Compound & Symmetry & System & Theory & Remark & Result \\
\hline
MoN2 & P-6m2 & at 10 GPa & r2SCAN & - & lowest optical phonon at the zone centre (negative if imaginary) 593.6 cm⁻¹; mean lattice thermal conductivity at 300 K 185.8 W/(m K); lattice thermal conductivity across the c axis at 300 K 171.6 W/(m K); lattice thermal conductivity along the c axis at 300 K 214.2 W/(m K); mean lattice thermal conductivity at 300 K with a single isotope of each element 265.9 W/(m K) \\
KNa2Au3SbP & R3m & +1.6% biaxial strain in the (0001) plane, other dimensions held & PBEsol & without LO-TO splitting & highest zone-center phonon 326 cm-1 \\
Cs3CuF6 & P-1 & at 4 GPa & HSE06 & - & volume 19 Å³/atom \\
Li$_2$SiS$_3$ & Cmc2$_1$, #36 & at 6 GPa & r2SCAN & - & static dielectric constant 6 \\
LaMnSi3 & I4mm & - & LDA & - & density of states within about 0.2 eV of the Fermi level 0.591 states/eV per atom \\
SnMg$_3$O & Pm-3m, #221 & - & HSE06 & - & computed band gap 0.0 eV \\
Zn$_3$MgS$_2$Se$_2$ & P3m1, #156 & - & PET-OMAD-S (machine-learned potential) & - & volume 22 Å³/atom \\
Cd3Zn3S2Te4 & Cm & +1% biaxial strain in the (001) plane & LDA & - & computed band gap 0.0 eV \\
MgSn4Se5 & R-3m & +1% biaxial strain in the (0001) plane & PBEsol & without LO-TO splitting & highest zone-center phonon 222 cm-1 \\
FeTi$_3$ & Immm, #71 & - & PBEsol & - & formation energy -0.2 eV/atom \\
Y2HfN3 & P-3m1 & - & r2SCAN & - & formation energy -2.0 eV/atom \\
Rb2BiSbO4 & C2 & -1.5% uniaxial strain along [100] & RS-DDH+SOC & - & computed band gap 3.8 eV \\